First-principles data

amorphous indium gallium zinc oxide with an atomic ratio of In:Ga:Zn = 2:3:1, In atom (bonded to 5 O; to 6 O without the defect; 2.52 Å from the defect) at an O vacancy holding one H (charge +1; as H on metal; the missing O was bonded to 1 In and 2 Ga; nearest metals Ga at 1.6 Å, In at 2.5 Å, Ga at 2.8 Å, Ga at 2.8 Å and In at 3.2 Å) by r2SCAN (remark: not checked against measurements; a learned potential made the glass; includes a lasting rearrangement of the glass; without the cell's charged background, about 0.2 eV higher per unit of positive charge; with the core hole its sign may differ) => initial-state ΔBE(In 1s) vs. the In mean in the defect-free film 0.37 eV, initial-state contribution to the In 1s binding energy shift, referenced to the same atom with no defect present 0.23 eV
am-In<sub>2</sub>O<sub>3</sub>, In atom (bonded to 5 O and 1 H; to 6 O without the defect; 2.00 Å from the defect) at an O vacancy holding two H (charge +2; as one H on metal and a hydroxyl; the missing O was bonded to 4 In; nearest metals In at 2.1 Å, In at 2.1 Å, In at 2.4 Å, In at 2.6 Å and In at 3.5 Å) by r2SCAN (remark: not checked against measurements; a learned potential made the glass; without the cell's charged background, about 0.2 eV higher per unit of positive charge; with the core hole its sign may differ) => initial-state ΔBE(In 1s) vs. the In mean in the defect-free film 0.49 eV, initial-state contribution to the In 1s binding energy shift, referenced to the same atom with no defect present 0.79 eV
amorphous ternary oxide containing indium and gallium in a mole ratio of 2 to 1, In atom (neighbours O at 2.06, 2.08, 2.10, 2.18 and 2.18 Å; nearest metal Ga at 3.01 Å; 3.03 Å from the defect) at interstitial H (charge +1; as a hydroxyl; nearest metals In at 2.5 Å, In at 2.6 Å, In at 2.8 Å, Ga at 2.9 Å and In at 3.0 Å) by r2SCAN (remark: not checked against measurements; a learned potential made the glass; includes a lasting rearrangement of the glass; without the cell's charged background, about 0.2 eV higher per unit of positive charge; with the core hole its sign may differ) => initial-state ΔBE(In 1s) vs. the In mean in the defect-free film -0.30 eV, initial-state contribution to the In 1s binding energy shift, referenced to the same atom with no defect present 0.16 eV
amorphous ternary oxide containing indium and gallium in a mole ratio of 1 to 1, In atom (bonded to 5 O; 3.44 Å from the defect) at interstitial H (charge -1; as a hydroxyl; nearest metals Ga at 2.4 Å, In at 2.7 Å, In at 2.8 Å, Ga at 3.0 Å and Ga at 3.1 Å) by r2SCAN (remark: not checked against measurements; a learned potential made the glass; it may ionize in a larger cell; metals trap two of the electrons, and in HSE06 such forms are almost never as stable as charge +1; without the cell's charged background, about 0.2 eV higher per unit of positive charge; with the core hole its sign may differ) => initial-state ΔBE(In 1s) vs. the In mean in the defect-free film -0.09 eV, initial-state contribution to the In 1s binding energy shift, referenced to the same atom with no defect present 0.11 eV
amorphous ternary oxide containing indium and zinc in a mole ratio of 5 to 1, In atom (bonded to 5 O; 3.72 Å from the defect) at interstitial H (charge -1; as a hydroxyl; nearest metals Zn at 2.2 Å, In at 2.3 Å, In at 2.6 Å, In at 2.8 Å and In at 3.4 Å) by r2SCAN (remark: not checked against measurements; a learned potential made the glass; it may ionize in a larger cell; metals trap two of the electrons, and in HSE06 such forms are almost never as stable as charge +1; without the cell's charged background, about 0.2 eV higher per unit of positive charge; with the core hole its sign may differ) => initial-state ΔBE(In 1s) vs. the In mean in the defect-free film -0.21 eV, initial-state contribution to the In 1s binding energy shift, referenced to the same atom with no defect present -0.22 eV
amorphous indium gallium zinc oxide with an atomic ratio of In:Ga:Zn = 10:1:1, In atom (bonded to 5 O; 2.87 Å from the defect) at interstitial H (charge +1; as a hydroxyl; nearest metals In at 2.8 Å, Zn at 2.8 Å, In at 2.9 Å, Ga at 3.4 Å and In at 3.7 Å) by r2SCAN (remark: not checked against measurements; a learned potential made the glass; includes a lasting rearrangement of the glass; without the cell's charged background, about 0.2 eV higher per unit of positive charge; with the core hole its sign may differ) => initial-state ΔBE(In 1s) vs. the In mean in the defect-free film 0.03 eV, initial-state contribution to the In 1s binding energy shift, referenced to the same atom with no defect present -0.05 eV
amorphous ternary oxide containing indium and zinc in a mole ratio of 1 to 3, In atom (bonded to 5 O; to 6 O without the defect; 2.69 Å from the defect) at an O vacancy holding two H (charge 0; as two H on metals; the missing O was bonded to 3 In and 1 Zn; nearest metals In at 1.7 Å, Zn at 2.3 Å, In at 2.4 Å, In at 2.7 Å and In at 3.6 Å) by r2SCAN (remark: not checked against measurements; a learned potential made the glass; with the core hole its sign may differ) => initial-state ΔBE(In 1s) vs. the In mean in the defect-free film 0.04 eV, initial-state contribution to the In 1s binding energy shift, referenced to the same atom with no defect present 0.05 eV
amorphous indium gallium zinc oxide with an atomic ratio of In:Ga:Zn = 3:1:1, In atom (bonded to 5 O; 2.76 Å from the defect) at an O vacancy holding one H (charge +1; as H on metal; the missing O was bonded to 1 In and 2 Ga; nearest metals Ga at 1.9 Å, Ga at 2.2 Å, In at 2.8 Å, In at 3.4 Å and In at 3.5 Å) by r2SCAN (remark: not checked against measurements; a learned potential made the glass; without the cell's charged background, about 0.2 eV higher per unit of positive charge; with the core hole its sign may differ) => initial-state ΔBE(In 1s) vs. the In mean in the defect-free film -0.03 eV, initial-state contribution to the In 1s binding energy shift, referenced to the same atom with no defect present 0.23 eV
amorphous ternary oxide containing indium and gallium in a mole ratio of 3 to 1, In atom (bonded to 5 O; to 6 O without the defect; 2.26 Å from the defect) at an O vacancy (charge +2; the missing O was bonded to 2 In and 1 Ga; nearest metals In at 2.3 Å, Ga at 2.3 Å, In at 2.4 Å, Ga at 3.2 Å and In at 3.4 Å) by r2SCAN (remark: not checked against measurements; a learned potential made the glass; includes a lasting rearrangement of the glass; without the cell's charged background, about 0.2 eV higher per unit of positive charge; with the core hole its sign may differ) => initial-state ΔBE(In 1s) vs. the In mean in the defect-free film 0.53 eV, initial-state contribution to the In 1s binding energy shift, referenced to the same atom with no defect present 0.49 eV
amorphous indium gallium zinc oxide with an atomic ratio of In:Ga:Zn = 5:1:3, In atom (bonded to 6 O; 2.63 Å from the defect) at interstitial H (charge +1; as a hydroxyl; nearest metals In at 2.6 Å, In at 2.6 Å, In at 2.7 Å, In at 2.7 Å and In at 2.8 Å) by r2SCAN (remark: not checked against measurements; a learned potential made the glass; without the cell's charged background, about 0.2 eV higher per unit of positive charge; with the core hole its sign may differ) => initial-state ΔBE(In 1s) vs. the In mean in the defect-free film 0.38 eV, initial-state contribution to the In 1s binding energy shift, referenced to the same atom with no defect present 0.22 eV
a-InGaZnO<sub>4</sub> cooled at a rate of 3 × 10¹² K/s, In atom (bonded to 6 O; 3.93 Å from the defect) at an O vacancy (charge +2; the missing O was bonded to 2 Ga and 2 Zn; nearest metals Ga at 2.1 Å, Zn at 2.2 Å, Zn at 2.3 Å, Ga at 2.4 Å and In at 3.4 Å) by r2SCAN (remark: not checked against measurements; a learned potential made the glass; without the cell's charged background, about 0.2 eV higher per unit of positive charge; with the core hole its sign may differ) => initial-state ΔBE(In 1s) vs. the In mean in the defect-free film 0.07 eV, initial-state contribution to the In 1s binding energy shift, referenced to the same atom with no defect present 0.46 eV
amorphous indium gallium zinc oxide with an atomic ratio of In:Ga:Zn = 1:3:6, In atom (bonded to 5 O; 3.25 Å from the defect) at interstitial H (charge +1; as a hydroxyl; nearest metals Ga at 2.5 Å, Zn at 2.6 Å, In at 3.0 Å, Zn at 3.0 Å and Zn at 3.1 Å) by r2SCAN (remark: not checked against measurements; a learned potential made the glass; without the cell's charged background, about 0.2 eV higher per unit of positive charge; with the core hole its sign may differ) => initial-state ΔBE(In 1s) vs. the In mean in the defect-free film 0.23 eV, initial-state contribution to the In 1s binding energy shift, referenced to the same atom with no defect present 0.07 eV
amorphous In-Zn oxide (In:Zn = 2:1), In atom (bonded to 5 O; to 6 O without the defect; 3.93 Å from the defect) at an O vacancy (charge +2; the missing O was bonded to 4 In and 1 Zn; nearest metals In at 2.3 Å, In at 2.3 Å, Zn at 2.4 Å, In at 2.4 Å and In at 2.5 Å) by r2SCAN (remark: not checked against measurements; a learned potential made the glass; without the cell's charged background, about 0.2 eV higher per unit of positive charge; with the core hole its sign may differ) => initial-state ΔBE(In 1s) vs. the In mean in the defect-free film 0.44 eV, initial-state contribution to the In 1s binding energy shift, referenced to the same atom with no defect present 0.53 eV
amorphous In-Ga-Zn oxide (In:Ga:Zn = 1:2:1), In atom (bonded to 6 O; 3.34 Å from the defect) at interstitial H (charge -1; as H on metal; nearest metals Zn at 1.6 Å, Zn at 1.8 Å, Zn at 2.9 Å, In at 3.3 Å and Ga at 3.5 Å) by r2SCAN (remark: not checked against measurements; a learned potential made the glass; usually not the lowest form at this charge; includes a lasting rearrangement of the glass; without the cell's charged background, about 0.2 eV higher per unit of positive charge; with the core hole its sign may differ) => initial-state ΔBE(In 1s) vs. the In mean in the defect-free film 0.23 eV, initial-state contribution to the In 1s binding energy shift, referenced to the same atom with no defect present 0.00 eV
amorphous ternary oxide containing indium and zinc in a mole ratio of 1 to 5, In atom (with a share of the trapped electrons; neighbours O at 2.12, 2.15 and 2.20 Å; nearest metal Zn at 2.73 Å; 4.56 Å from the defect) at interstitial H (charge -1; as a hydroxyl; nearest metals Zn at 2.4 Å, Zn at 2.6 Å, Zn at 2.7 Å, Zn at 2.9 Å and Zn at 3.0 Å) by r2SCAN (remark: not checked against measurements; a learned potential made the glass; it may ionize in a larger cell; metals trap two of the electrons, and in HSE06 such forms are almost never as stable as charge +1; without the cell's charged background, about 0.2 eV higher per unit of positive charge; with the core hole its sign may differ) => initial-state ΔBE(In 1s) vs. the In mean in the defect-free film -0.17 eV, initial-state contribution to the In 1s binding energy shift, referenced to the same atom with no defect present -0.03 eV
amorphous ternary oxide containing indium and zinc in a mole ratio of 1 to 2, In atom (bonded to 5 O; 3.26 Å from the defect) at an O vacancy holding one H (charge +1; as H on metal; the missing O was bonded to 1 In and 3 Zn; nearest metals Zn at 1.7 Å, In at 1.9 Å, Zn at 2.2 Å, Zn at 2.7 Å and In at 3.3 Å) by r2SCAN (remark: not checked against measurements; a learned potential made the glass; without the cell's charged background, about 0.2 eV higher per unit of positive charge; with the core hole its sign may differ) => initial-state ΔBE(In 1s) vs. the In mean in the defect-free film 0.34 eV, initial-state contribution to the In 1s binding energy shift, referenced to the same atom with no defect present 0.19 eV